Computed values

Task: estimate the r²SCAN result for a neutral Ge vacancy (3-fold site) in Ca3Pt2Rh2Ge4 (Immm) (33-atom cell, from the pure elements).
Answer: formation energy 1.81 eV

Q: What does PBEsol+DMFT give for a Fe dopant on a Nb site (Fe(Nb)) in Co2Nb (Fd-3m) (1 out of 8)?
A: The largest lasting moment of a d shell in the paramagnet is 1.564 μB and the largest instantaneous moment of a d shell is 2.243 μB.

Q: What does PET-OMat-S (machine-learned potential) give for BaSrAgBi (F-43m)?
A: The bulk modulus is 28 GPa.

Task: estimate the HSE06 result for Si substituting for Ga (site 2 of 4) in InGa4AlP6 (Pmm2) (1 in 8).
Answer: theoretical widest gap near the Fermi level 1.671 eV and theoretical gap between filled and empty levels 0.000 eV